crystal	system	theory	remark	result
amorphous gallium-zinc oxide (1:2 Ga:Zn)	Zn atom (bonded to 4 O at 1.89 to 2.09 Å), defect-free, quenched sample 4	LAK on r2SCAN geometries	such values missed their lab check; a learned potential made the glass	⁶⁷Zn NMR quadrupolar coupling parameter C_Q 25.5 MHz
amorphous gallium-zinc oxide (1:5 Ga:Zn)	Zn atom (neighbours O at 1.83, 1.95 and 1.95 Å; nearest metal Zn at 2.76 Å; 3.89 Å from the defect) at an O vacancy (charge +2; the missing O was bonded to 2 Ga and 1 Zn; nearest metals Zn at 2.3 Å, Ga at 2.9 Å, Ga at 2.9 Å, Zn at 3.0 Å and Zn at 3.2 Å)	HSE06 on r2SCAN geometries	such values missed their lab check; a learned potential made the glass; includes a lasting rearrangement of the glass	⁶⁷Zn NMR quadrupolar coupling parameter C_Q 53.1 MHz; electric-field-gradient (EFG) asymmetry η 0.60
amorphous indium-zinc oxide (1:5 In:Zn)	Zn atom (bonded to 4 O; 3.20 Å from the defect) at an O vacancy (charge 0; the missing O was bonded to 4 Zn; nearest metals Zn at 1.7 Å, Zn at 1.7 Å, Zn at 1.8 Å, Zn at 2.4 Å and Zn at 3.2 Å)	HSE06 on r2SCAN geometries	such values missed their lab check; a learned potential made the glass	⁶⁷Zn NMR quadrupolar coupling parameter C_Q 17.2 MHz
amorphous In-Zn oxide (In:Zn = 1:2)	Zn atom (neighbours O at 1.92, 1.93 and 1.94 Å; H at 1.64 Å; nearest metal In at 2.92 Å; 1.64 Å from the defect) at an O vacancy holding one H (charge +1; as H on metal; the missing O was bonded to 2 In and 1 Zn; nearest metals Zn at 1.8 Å, In at 2.0 Å, In at 2.3 Å, In at 3.2 Å and Zn at 3.5 Å)	HSE06 on r2SCAN geometries	such values missed their lab check; a learned potential made the glass; the sign means little, as η is near 1	⁶⁷Zn NMR quadrupolar coupling parameter C_Q -10.1 MHz; electric-field-gradient (EFG) asymmetry η 0.99
amorphous indium-zinc oxide (1:3 In:Zn)	Zn atom (bonded to 4 O; 2.79 Å from the defect) at an O vacancy with one H 3.5 Å away (charge -1; as H on metal; the missing O was bonded to 1 In and 3 Zn; the metals nearest to the vacant site are Zn at 1.5 Å, Zn at 2.0 Å, Zn at 2.1 Å, In at 2.1 Å and In at 3.5 Å)	LAK on r2SCAN geometries	such values missed their lab check; a learned potential made the glass; it may ionize in a larger cell; metals trap two of the electrons, and in HSE06 such forms are almost never as stable as charge +1	⁶⁷Zn NMR quadrupolar coupling parameter C_Q 31.1 MHz
amorphous gallium-zinc oxide (1:1 Ga:Zn)	Zn atom (bonded to 4 O and 1 H; to 4 O without the defect; 1.79 Å from the defect) at interstitial H (charge -1; as H on metal; nearest metals Zn at 1.6 Å, Zn at 1.8 Å, Ga at 3.1 Å, Ga at 3.1 Å and Zn at 3.3 Å)	r²SCAN	such values missed their lab check; a learned potential made the glass; usually not the lowest form at this charge	⁶⁷Zn NMR quadrupolar coupling parameter C_Q 4.7 MHz; electric-field-gradient (EFG) asymmetry η 0.60
amorphous In-Ga-Zn oxide (In:Ga:Zn = 1:3:6)	Zn atom (bonded to 4 O at 1.96 to 2.02 Å), defect-free, quenched sample 6	r2SCAN with semicore states	such values missed their lab check; a learned potential made the glass	⁶⁷Zn NMR quadrupolar coupling parameter C_Q 24.2 MHz
amorphous multicomponent oxide with In, Ga and Zn cations in a mole ratio of 2:1:3	Zn atom (bonded to 4 O; 2.40 Å from the defect) at interstitial H (charge -1; as a hydroxyl; nearest metals Zn at 2.4 Å, Ga at 2.5 Å, Ga at 2.5 Å, Ga at 2.6 Å and Zn at 3.3 Å)	HSE06 on r2SCAN geometries	such values missed their lab check; a learned potential made the glass; metals trap two of the electrons, and in HSE06 such forms are almost never as stable as charge +1; includes a lasting rearrangement of the glass	⁶⁷Zn NMR quadrupolar coupling parameter C_Q 39.2 MHz